formula; case; method; remark; reaction enthalpy at 298 K [eV]
the reaction Ir(acac)(CO)2(g) + N2H4(g) → Ir(s) + 1/2 C2H4(g) + 2 HCN(g) + 4 CO(g) + 7/2 H2(g); acac: acetylacetonate; CCSD(T) with measured sublimation enthalpies; -; 4.37
reaction RhCp(CO)2(g) + 10 HCOOH(g) → Rh(s) + 17 CO(g) + 15/2 H2(g) + 5 H2O(g); -; ωB97M-V with measured sublimation enthalpies; this method missed its lab check; 9.20
the reaction Ru(CH3)Cp(CO)2(g) + 8 O2(g) → Ru(s) + 6 CO2(g) + 2 CO(g) + 4 H2O(g); -; ωB97M(2) with measured sublimation enthalpies; the same calculation in ωB97M-V missed its lab check; -33.71
reaction MoOCl4(g) + 4/3 Al(CH3)3(g) → Mo(s) + 4/3 AlCl3(g) + CO(g) + 3/2 H2(g) + 3 CH3(g); -; CCSD(T) with measured sublimation enthalpies; -; 1.55
the reaction Ir(CH2CHCH2)3(g) + AlI3(g) + 3/2 H2(g) → IrAl(s) + 3 CH3CHCH2(g) + 3/2 I2(g); -; CCSD(T) with measured sublimation enthalpies and rev-vdW-DF2's formation energy of the solid; -; -0.49
reaction Mo(N(CH3)2)4(g) + 4 SiH3Cl(g) → MoSi2(s) + 4 CH3NCH2(g) + 2 SiCl2(g) + 8 H2(g); -; ωB97M-V with measured sublimation enthalpies and rev-vdW-DF2's formation energy of the solid; this method missed its lab check; 2.92
reaction TiCpCl3(g) + 2 SiH3CH3(g) → TiSi2(s) + 7/5 CpH(g) + 14/5 H2(g) + 3 HCl(g); -; ωB97M(2) with measured sublimation enthalpies and rev-vdW-DF2's formation energy of the solid; the same calculation in ωB97M-V missed its lab check; 4.24
the reaction Sc(Me-amd)3(g) + 3 Al(CH3CH(CH2)CH3)3(g) → Al3Sc(s) + 9/2 CH3CH(CH3)CH3(g) + 9/2 CH3C(CH2)CH3(g) + 3 CH3CHNCH3(g) + 3 HCN(g) + 3/2 H2(g); Me-amd: N,N'-dimethylacetamidinate; ωB97M-V with measured sublimation enthalpies and rev-vdW-DF2's formation energy of the solid; this method missed its lab check; 7.68